Within rev-vdW-DF2, triclinic Sb7PF40 [P-1, no. 2] is found to have a density of 3.89 g/cm³ and an energy above competing phases of 16 meV/atom.

orthorhombic Ag2O3 (silver oxide) [Fdd2, no. 43] was studied in HSEsol, where its calculated band gap equals 1.94 eV.

Within r2SCAN, against HSE06's band edges, Li on the In site in triclinic AlInCu2SeS3 [P1, no. 1] is found to have a defect's acceptor level, above the valence-band top of 0.05 eV and a defect's deepest level, from the nearer band edge of 0.43 eV.

orthorhombic Ag(C6H6)(ClO4) [Cmcm, no. 63] was studied in r2SCAN+rVV10, where its density equals 2.68 g/cm³, its energy above competing phases equals 669 meV/atom and its cohesive energy equals 4.29 eV/atom.